Simulation summary

| formula | space group | case | functional | z_max − z_min of the non-H nuclei in the slab [Å] | minimum interatomic distance excluding H atoms [Å] |
|---|---|---|---|---|---|
| SiGe | Pmma | (100) surface, 15.8 Å film, hydrogen-capped | GGA-PBE | 13.90 | 2.363 |
| R8 silicon | - | (10-10) face, d_slab = 6.1 Å, hydrogen termination | GGA-PBE | 6.405 | 2.334 |
| ordered Si0.5Ge0.25Sn0.25 | P3m1, #156 | (11-20) face, d_slab = 8.2 Å, hydrogen termination | r²SCAN | 6.318 | 2.401 |
| hexagonal-diamond germanium | - | (0001) face, d_slab = 9.9 Å, hydrogen termination | r²SCAN | 7.334 | 2.438 |
| β-silicon carbide | - | (110) face, d_slab = 9.2 Å, hydrogen termination | DFT-LDA | 7.647 | 1.859 |
| GeSi3 | Pmn21 | (100) surface, 5.9 Å film, hydrogen-capped | r²SCAN | 3.850 | 2.340 |
| ordered Sn0.25Ge0.75 | R3m, #160 | (11-20) face, d_slab = 6.3 Å, hydrogen termination | GGA-PBEsol | 4.272 | 2.445 |